Q: What does PBEsol on HSE06 geometries give for a Ga vacancy adjacent to Be replacing Ga in wurtzite GaN [P6₃mc] (charge -2, spin 1, about C1 symmetry, nucleus: Ga with 4 N at 1.92 to 1.99 Å, 3.74 Å from the atom with the most spin) (remark: the isotropic part lacks core polarization)?
A: The A_iso(⁶⁹Ga) is -38.5 MHz and the anisotropic part (A∥ − a_iso)/2 of the ⁶⁹Ga hyperfine interaction is 0.64 MHz.

Task: estimate the transition-state theory on r2SCAN+rVV10 result for the reaction SiH3Cl(g) → SiH3* + Cl* (dissociative adsorption; SiH3 goes to the Ge rest atom and Cl to the Ge adatom) at an adatom and the nearest rest atom (bare Ge and bare Ge) on clean Ge(111)-2x2, adatom model (surface cell area 1.66 nm²) (remark: this method missed its lab check on barriers).
Answer: log₁₀ of the rate of crossing the barrier from the gas, per free site, in s⁻¹, at p = 1 Torr and T = 300 °C 0.8, log₁₀ of the rate of crossing the barrier from the gas, per free site, in s⁻¹, at p = 1 Torr and T = 400 °C 0.9, log₁₀ of the rate of crossing the barrier from the gas, per free site, in s⁻¹, at p = 1 Torr and T = 500 °C 1.0, log10 k_ads→TS (k in s⁻¹) at 300 °C 8.0, log10 k_ads→TS (k in s⁻¹) at 400 °C 8.4 and log10 k_ads→TS (k in s⁻¹) at 500 °C 8.7

Q: What does ωB97M-V//ωB97X-D3(BJ) give for the vapor-phase conversion of SiH(CH₃)₃ and NH₂ into SiH(CH₂)(CH₃)₂ and NH₃ by an abstraction mechanism (remark: this method missed its lab check on activation energies)?
A: The Δ‡H at 298 K (doublet PES, referenced to separated reactants) is 33.0 kJ mol⁻¹.

Task: estimate the r2SCAN+rVV10 on rescaled rev-vdW-DF2 geometries result for Cu(100) with one Cu atom 1.8 Å below the surface replaced by Zr (remark: the same calculation in rev-vdW-DF2 missed its lab check on pure metals).
Answer: Zr-for-Cu substitution energy vs. solid zirconium and copper 0.37 eV and impurity segregation energy, E(this site) − E(same site type 5.4 Å deep) -0.15 eV